First-principles data

formula & space group & functional & bulk elastic modulus [GPa] \\
\hline
InNbO₃ & R-3 & r²SCAN & 29 \\
Cd₄SeS₃ & Pmn2₁ & r²SCAN & 58 \\
Mn3FeGe2 & Amm2 & r²SCAN & 97 \\
LaCuOSe & P4/nmm & r²SCAN & 83 \\
ZrCu2Al5 & I4/mmm & r²SCAN & 121 \\
Y2Hf2N3 & C2/m & r²SCAN & 166 \\
Mn₂Fe₃Al₄ & I4/mmm & r²SCAN & 99 \\
BeSiSb2 & I-42d & r²SCAN+rVV10 & 64 \\
SrYF₅ & C2/c & r²SCAN & 83 \\
orthorhombic ZnSnN₂ & Pna2₁ & r²SCAN & 151 \\
Cs₂MgSn & Cmcm & r²SCAN & 11 \\
Ba3Hf2O7 & I4/mmm & r²SCAN & 135 \\
Ti₂NbB₄ & Immm & r²SCAN & 250 \\
YNiSi & Pnma & r²SCAN & 116 \\
MgCN2 & R-3m & r²SCAN & 106 \\
Ca₃PI₃ & I4₁32 & r²SCAN+rVV10 & 28 \\
Ta₂VO₆ & P4₂/mnm & r²SCAN & 209 \\
La₂O & Fd-3m & r²SCAN & 56 \\
TiCo₄Ga₃ & I4/mmm & r²SCAN & 178 \\
TiTe₅ & Cmcm & r²SCAN+rVV10 & 26 \\
YTa2N4 & Pnma & r²SCAN & 244 \\
V₆C₅ & P3₁12 & r²SCAN & 250 \\
alpha-CsSO₂F & - & r²SCAN+rVV10 & 20 \\
ScFe2Si2 & Pbcm & r²SCAN & 147 \\
La₄SnSb₂ & I-42d & r²SCAN & 53 \\
Sc₄In₂O & I4/mmm & r²SCAN & 83 \\
Pr₂InH₂ & I4/mmm & r²SCAN & 60 \\
Y5ZrN6 & C2/m & r²SCAN & 184 \\
GdPt₂Si₂ & P4/nmm & r²SCAN & 165 \\
K₂HfO₃ & Pnma & PBEsol & 50 \\
NaNi₄Cd₈ & I4/mmm & r²SCAN & 83 \\
NiVTe₂ & Pmna & r²SCAN & 26 \\